DFT (PBEsol) predicts that tetragonal CuGeIn2Sr [I4mm, No. 107] (in the unit cell of SrAuIn2Ge) has a calculated band-gap energy of 0.0 eV.